| formula | theory | remark | hole barrier from the lower sheet into the upper [eV] |
|---|---|---|---|
| vertical HfSSe/WTeS heterostructure of monolayers | r2SCAN+rVV10 with HSE06 band edges | this method failed a lab check: barrier for holes | 0.164 |